Calculated properties

r²SCAN predicts that a Zn atom (neighbours O at 1.96, 2.12 and 2.15 Å; H at 1.78 Å; nearest metal Zn at 2.51 Å; 1.56 Å from the defect) at an O vacancy holding one H (charge -1; as H on metal; the missing O was bonded to 1 Ga and 3 Zn; nearest metals Zn at 1.6 Å, Zn at 1.8 Å, Ga at 1.9 Å, Zn at 2.0 Å and In at 3.4 Å) in InGaZnO4 in the amorphous state (remark: not checked against measurements; a learned potential made the glass; metals trap two of the electrons, and in HSE06 such forms are almost never as stable as charge +1; without the cell's charged background, about 0.2 eV higher per unit of positive charge; with the core hole its sign may differ) has an initial-state Zn 1s binding-energy shift (relative to its element's mean in the defect-free film) of 0.79 eV and an initial-state Zn 1s binding-energy shift (relative to the same atom without the defect) of 0.65 eV.
r²SCAN gives an O atom (bonded to 2 In and 2 Zn; 4.00 Å from the defect) at two interstitial H from a split H2 (charge 0; as one H on metal and a hydroxyl; the metals nearest to either H are Zn at 1.6 Å, Zn at 1.9 Å, Ga at 2.3 Å, Zn at 2.5 Å and In at 2.7 Å) in a-In–Ga–Zn–O with cation ratio In:Ga:Zn = 3:1:2 (remark: such values missed their lab check; a learned potential made the glass; includes a lasting rearrangement of the glass) a quadrupole coupling C_Q of ¹⁷O of 2.09 MHz and a field-gradient asymmetry η of 0.17.
r2SCAN+rVV10 predicts that the band of the bend of OH bonded to Si (mixed with the Si-O stretch of OH bonded to Si; motion of the slab's own bonds; the lower in wavenumber of 2 such; one mode per cell) at the reacting site before the step O-SiMe3* + HfCl4 → O-HfCl3* + SiMe3Cl (earlier: SiMe3(NMe2) binds at O-H and loses NMe2 as HNMe2) on alpha-cristobalite SiO2 (101) surface carrying 4.9 × 10¹⁴ single silanols/cm² (A_cell = 1.6 nm²) has a share of the named motion in the band of 39 %.
r2SCAN+rVV10 on r2SCAN geometries gives cleavage on the (10-10) plane of Ni2Al3 (space group P-3m1) (D513 structure, cut between atomic planes 1.16 Å apart, with Al outermost on one side and Ni and Al on the other, reconstructed in a cell of 6.30 × 6.30 Å at 101°) (remark: not checked against measurements) a relaxed work of separation (both faces together, for the lowest structure found in r2SCAN) of 4.23 J/m².
RPBE//rev-vdW-DF2 predicts that the reaction Ru(CH2CHCH2)2(cod)* → Ru(CH2CHCH2)(CH2CCH2)(cod)* + H* on Ru(0001) precovered with 7.5 NH per nm² (1.59 nm² cell, cod: 1,5-cyclooctadiene) (remark: the layer has a lower arrangement that the search missed; the reactant is unbound in this method, so this means little) has an activation barrier from the adsorbed reactant of 1.68 eV.
r2SCAN on HSE06 geometries gives C incorporated on the Al sublattice paired with F incorporated on the O sublattice in alpha-Al2O3 (charge +1, spin 1/2, about C1 symmetry, nucleus: O with 1 C at 1.39 Å and 3 Al at 1.97 to 2.19 Å, 1.39 Å from the atom with the most spin) a quadrupole coupling eQVzz/h of ¹⁷O of -8.99 MHz and a net spin on the atom (in its Voronoi cell) of 0.065 electrons.
transition-state theory on ωB97M-V//r2SCAN+rVV10 predicts that the etch step *Ga + *AsH + HF(g) + HF(g) → *Ga-F + *AsH-H + HF(g) (HF splitting its H-F bond over Ga and AsH, with a second HF as the proton's relay) on As-dimer-terminated GaAs(100)-(2×2) with one H per dimer (A = 1.28 nm² per surface cell) (remark: not checked against measurements) has a log10 of the rate constant of crossing the barrier in s⁻¹ (from the adsorbed state, 25 °C) of -5.4, a log10 of the rate constant of crossing the barrier in s⁻¹ (from the adsorbed state, 250 °C) of 2.1 and a log10 of the rate constant of crossing the barrier in s⁻¹ (from the adsorbed state, 600 °C) of 6.1.
LAK with a full core hole on r2SCAN geometries predicts that an O atom (of a hydroxyl; neighbours In at 2.12 Å (which has 6 O), In at 2.14 Å (6 O); H at 0.978 Å; 0.98 Å from the defect) at interstitial H (charge +1; as a hydroxyl; nearest metals Zn at 2.3 Å, In at 2.5 Å, In at 2.6 Å, In at 2.8 Å and In at 2.9 Å) in amorphous In-Zn oxide (In:Zn = 1:2) (remark: such values missed their lab check; a learned potential made the glass) has a shift of the onset of the O K-edge absorption (relative to the same atom without the defect) of 2.01 eV and a shift of the centroid of the O K-edge absorption (relative to the same atom without the defect) of 1.02 eV.
rev-vdW-DF2 on r2SCAN+rVV10 geometries predicts that one N2 molecule in TiSi2O6 in the amorphous state (lowest-energy site in one cell, centered 3.13 Å from the nearest atom of the pristine glass, shortest contact N–O 3.10 Å) (remark: not checked against measurements; a learned potential made the glass) has a solution energy (from the free gas, negative if bound) of -0.28 eV.
ωB97M-V/SMD//B3LYP-D4 with 12 explicit outer waters gives [CeF2(OH)(H2O)4]+ (solvent: water) (monocapped trigonal prismatic, singlet) a total intrinsic atomic orbital charge on the outer waters of 0.41 e.
r2SCAN+rVV10 predicts that wurtzite GaN with Mg on 16.7% of the cation sites and Ti on 16.7% of the cation sites ((0001) film at -2% biaxial strain, one quasi-random Ga32Mg8Ti8N48 cell, lowest unconstrained path found for polarization reversal in 48 formula units) (remark: not checked against measurements) has a switching barrier of 103.4 meV per formula unit.
one-shot HSE06 on r2SCAN+rVV10 orbitals and geometries predicts that a free-standing wurtzite (P6_3mc) ZnO(10-10) slab with 6 cation layers (2×1 cell, bare, 1 Ca_Zn per 34 Å² cell, dopants in the second cation layer) (remark: not checked against measurements) has a solution energy (taking up rock-salt CaO and giving off wurtzite ZnO) of 0.519 eV per Ca.
rev-vdW-DF2 gives the band of the skeletal bend at CH bonded to two C and Ru (mixed with the bend of CH bonded to two C and Ru; skeletal bend at Ru bonded to 10 C; the higher in wavenumber of 2 such; one mode per cell) at the reacting site after the step RuCp2 → C10H9Ru* + H* (RuCp2 dissociates at a C-H bond of a ring) on Ir(111)-(2×2)-O (fcc hollow, 1/4 ML) (A_cell = 1.0 nm²) (remark: such values missed their lab check in r2SCAN+rVV10; the product may have lower forms) a harmonic wavenumber of 796 cm-1.
HSE gives Li incorporated on the Ga sublattice in monoclinic Ga2O3 (charge -1, spin 1/2, on the Ga site with 4 O at a mean 1.84 Å, about Cs symmetry, nucleus: O with 2 Ga at 1.78 to 1.84 Å and 1 Li at 1.83 Å, 2.94 Å from the atom with the most spin, mean of 2 alike) a principal ¹⁷O hyperfine value (smallest in size) of 0.29 MHz, a principal ¹⁷O hyperfine value (middle in size) of 0.36 MHz, a principal ¹⁷O hyperfine value (largest in size) of -9.82 MHz and a core-polarization part of the isotropic ¹⁷O hyperfine coupling of 2.62 MHz.
DD-PBE0 on HSE06 geometries predicts that Ge on Y's site next to N on O's site in cubic Y2O3 (space group Ia-3) (charge +3, spin 1/2, on the Y site with 6 O at a mean 2.28 Å, about C1 symmetry, nucleus: Y with 6 O at 2.18 to 2.42 Å, 3.3 Å from the atom with the most spin) has a net spin on the atom (in its Voronoi cell) of 0.005 electrons.
HSE06 ΔSCF on r2SCAN+rVV10 geometries gives a Zr atom (in C6H17N2OZr; bonded to 2 N and O, and to 2 O of the surface) of the adsorbed product of the step O-Zr(NEtMe)3* + H2O → O-Zr(NEtMe)2(OH)* + HNEtMe (earlier: Zr(NEtMe)4 binds at O-H and loses NEtMe as HNEtMe) on hydroxylated hexagonal La2O3(0001), with 10.0 OH per nm² (coverage 0.83 per nm²) (remark: not checked against measurements; one of several forms of this termination; the surface is metastable, as it has a lower form; the product may have lower forms; a little less sure, as it converged slowly; less sure for a transition metal in a compound) a core-level Zr 3d5/2 binding-energy shift (relative to Zr bonded to 4 N in gaseous Zr(NEtMe)4) of -0.71 eV.
G0W0@ωB97X-D3(BJ)//ωB97X-D3(BJ) predicts that gaseous GeH2(C2H4) (name: (ethylene)dihydridogermanium) has a binding energy of occupied level 7 (counted from the highest, with levels of like energy grouped) of 17.0 eV.
r2SCAN with a full core hole predicts that an O atom (neighbours Ga at 1.83 Å (which has 4 O), In at 2.05 Å (5 O), In at 2.14 Å (6 O)) in a-In–Ga–Zn–O with cation ratio In:Ga:Zn = 3:2:1 (quenched, defect-free, sample ID 1, 1 eV broadening applied, energy calibrant: measured ZnO peak) (remark: such values missed their lab check; a learned potential made the glass) has an onset of the O K-edge absorption (where the cross-section reaches 0.25 Mb) of 531.83 eV, a centroid of the O K-edge absorption (over 528 to 548 eV) of 538.37 eV, a peak energy of the O K-edge absorption (1st of 3 peaks) of 534.5 eV, a peak energy of the O K-edge absorption (2nd of 3 peaks) of 536.4 eV and a peak energy of the O K-edge absorption (3rd of 3 peaks) of 541.8 eV.
HSE predicts that Si on Hf's site next to W on Hf's site in monoclinic HfO2 (space group P21/c) (net spin 0 μB at charge +2 and 1 μB at charge +1) (remark: such barriers missed their lab check, and real ones can be far lower) has a classical capture barrier from the configuration-coordinate curves (electron capture at charge +2) of 0.74 eV and a Marcus capture barrier (electron capture at charge +2) of 0.72 eV.
optB88-vdW//rev-vdW-DF2 predicts that the reaction Pt(MeCp)(CH3)3* → Pt(cyclo[C(CH2)CHCHCHCH])(CH3)3* + H* on Pt(111) (remark: the same calculation in rev-vdW-DF2 missed its lab check) has an activation barrier from the adsorbed reactant of 0.84 eV and an energy of the transition state relative to the gas-phase reactant of -0.65 eV.
r²SCAN gives Ir hopping between interstitial positions in TaN (space group P-6m2) a Bader charge of Ir (at the transition state) of -0.81 e, a magnetic moment of Ir (at the transition state) of 0 μB, a relaxation volume (at the transition state) of 26.0 Å³, a shortest Ir-N distance (at the transition state) of 1.98 Å and a shortest Ir-Ta distance (at the transition state) of 2.23 Å.
PBE0-D3(BJ) on r2SCAN+rVV10 geometries predicts that the reaction Ca-O + H2 → Ca-H + H-O of one molecule with one Ca-O bond in CaMgSi2O6 in the amorphous state (at one 2.45 Å bond picked for a low product, with the attacked Ca bonded to 5 O, and the leaving O to 1 Si, 1 Mg and 1 Ca at angles of 98° and 137° to the bond) (remark: barely checked against measurements; a learned potential made the glass; other bonds change too; probably about 0.2 eV too low, to judge by coupled cluster on molecules; the search is unsure in glasses with a metal; includes the molecule's move from another atom, where it may react more easily) has an activation barrier (from the molecule's lowest state beside the bond) of 0.94 eV.
r²SCAN predicts that an O atom (bonded to 2 Ga and 2 Zn; 2.72 Å from the defect) at an O vacancy holding two H (charge +2; as one H on metal and a hydroxyl; the missing O was bonded to 2 Ga and 1 Zn; nearest metals Ga at 1.7 Å, Zn at 2.0 Å, Ga at 2.5 Å, Zn at 2.9 Å and Ga at 3.1 Å) in amorphous Ga-Zn oxide (Ga:Zn = 2:1) (remark: not checked against measurements; a learned potential made the glass; includes a lasting rearrangement of the glass; without the cell's charged background, about 0.2 eV higher per unit of positive charge; with the core hole its sign may differ) has an initial-state O 1s binding-energy shift (relative to its element's mean in the defect-free film) of -0.03 eV and an initial-state O 1s binding-energy shift (relative to the same atom without the defect) of 0.00 eV.
HSE gives oxygen vacancy near the SiO2/Si(111) interface (distance to interface 2 = 2.5 Å, in a-SiO2, Si coordination number 2) (remark: one site in one model; the carrier is trapped on other atoms nearby; its rebonding leaves an atom further out short of a bond; the defect moves or rebonds away from this site) a shortest distance across the vacancy, Si-Si (charge state +1) of 4.67 Å and a largest Hirshfeld spin of one atom, on Si (charge state +1) of 0.49 μB.